Simulation summary

According to AM05, TaNi2Al (Fm-3m) has a density of states within about 0.2 eV of the Fermi energy of 0.576 states/eV per atom and an average vF of 3.619 10⁵ m/s.
At the r2SCAN-L level, Zr2MoCN (C2) shows a density of states within about 0.2 eV of the Fermi energy of 0.390 states/eV per atom.
At the r²SCAN level, PdSn2 (Fm-3m) shows a density of states within about 0.2 eV of the Fermi energy of 0.357 states/eV per atom and an average vF of 10.25 10⁵ m/s.
According to HSE, Zr3AlC (Pm-3m) (constrained to the Ti3AlC lattice) has a density of states within about 0.2 eV of the Fermi energy of 0.249 states/eV per atom.
At the SCAN+rVV10 level, Ge3C (R3m) shows a density of states within about 0.2 eV of the Fermi energy of 0.132 states/eV per atom.
At the HSE level, Si3Al5 (Cmmm) (remark: doubtful) shows a density of states within about 0.2 eV of the Fermi energy of 0.312 states/eV per atom.
At the HSE level, Sc4C2SbP (P-6m2) shows a density of states within about 0.2 eV of the Fermi energy of 0.173 states/eV per atom.
At the DFT-LDA level, PtRu (R-3m) (constrained to the PtCu lattice) shows a density of states within about 0.2 eV of the Fermi energy of 1.125 states/eV per atom and an average vF of 5.461 10⁵ m/s.